According to r2SCAN+U, Magnéli phase Ti9O17 has a calculated smallest valence-to-conduction band separation at the same k-point of 0.65 eV.
According to r2SCAN+D4, BiSbO3 (P4/nmm) has an average volume per atom of 16 Å3/atom.